Simulation summary

compound  space group  case  method  average bond length from P to its 4 closest atoms [Å]
ordered In0.5Ga0.25Al0.25As0.5P0.5  No. 25  1 + 1 superlattice  DFT-LDA  2.452